Computed values

With DFT (r2SCAN), we obtain for monoclinic O8Sc2V3 in C2/m a mean bond length at the Sc site for 6-fold coordination of 2.134 Å.

Calculations on Y5ScAs3Te3 in Cm with DFT (r2SCAN) yield a mean bond length at the Sc site for 6-fold coordination of 2.924 Å and a mean bond length at the Y site for 6-fold coordination of 2.995 Å.